First-principles data

Q: What does DFT (PBEsol) give for the Σ21 (541)[-111] symmetric tilt grain boundary in rock-salt TiN (remark: not checked against measurements)?
A: The work of separation is 2.74 J/m².

Q: What does r2SCAN meta-GGA give for Σ3 [1-10] asymmetric tilt grain boundary with (77-5)/(-1 -1 11) boundary planes in fcc Au (remark: not checked against measurements; the work of separation may be too high; may not be converged)?
A: The work of separation is 1.60 J/m².

Task: estimate the HSE06 hybrid DFT result for the Σ51 (551)[1-10] symmetric tilt grain boundary in rock-salt MgO (remark: not checked against measurements; a lower structure may exist).
Answer: work of separation 2.00 J/m²

Task: estimate the RPBE result for Σ3 (111)[1-10] symmetric tilt grain boundary in fcc Rh (remark: not checked against measurements).
Answer: work of separation 3.56 J/m²

Q: What does DFT (PBEsol) give for the Σ51 (551)[1-10] symmetric tilt grain boundary in diamond-cubic Si (remark: not checked against measurements)?
A: The work of separation is 2.76 J/m².

Q: What does RPBE give for Σ3 [1-10] asymmetric tilt grain boundary with (771)/(113) boundary planes in fcc Cu (remark: not checked against measurements)?
A: The work of separation is 2.33 J/m².

Task: estimate the DFT (PBEsol) result for 8 F atoms/nm² at the interface between CsCl-type RhAl(110) and CsCl-type RhAl(110) (lower layer first, close-packed rows parallel) (remark: the same calculation in r2SCAN missed its lab check; an idealized interface; the parted faces rebuild; a lower structure may exist).
Answer: interface-stack work of separation, weakest plane 1.74 J/m²

Task: estimate the DFT (PBEsol) result for the Σ35 (513)[11-2] symmetric tilt grain boundary in fcc Al (remark: not checked against measurements).
Answer: work of separation 1.85 J/m²